Computed values

With RPBE, we obtain for Ba2La2Bi3(211) surface (I213) an adsorption energy of N by RPBE of -2.04 eV.
With RPBE, we obtain for ZrCo2Ge2(001) surface (I4/mmm) an adsorption energy of N by RPBE of -0.51 eV.
Calculations on Hf4N5 (I4/m) with RPBE (remark: +0.76 eV on another face) yield an adsorption energy of N by RPBE of 1.02 eV.
With RPBE, we obtain for Al4BiSb3(100) surface (P-43m) an adsorption energy of N by RPBE of 0.13 eV.